DFT results

r2SCAN run on molybdenum disilicide (MoSi2) (No. 139), added Sn atom, on a Si site, having kicked out the Si atom finished: local magnetic moment on Sn = 0 Bohr magnetons, trace of the relaxation volume tensor = 28.0 Å3, nearest Sn–Mo separation = 2.69 Å, nearest Sn–Si separation = 2.71 Å